Computed values

* CsGaS2-mC16 in C2/c, neutral Cs vacancy, 32-atom cell, from the pure elements: GGA-PBEsol (remark: doubtful) E_f 3.9 eV
* (11-20) CoZnOS surface in P3m1, no. 156, 6.9 Å thick film: SevenNet-0 (machine-learned potential) surface energy γ 0.3 J/m^2
* Co2NiAl in I4/mmm, (100) surface, 5.3 Å film: SevenNet-l3i5 (machine-learned potential) surface energy γ 2.2 J/m^2
* ZnP2O6 in C2/c, (001) surface, 9.5 Å film: PBE0@PBE calculated min. direct gap 5.178 eV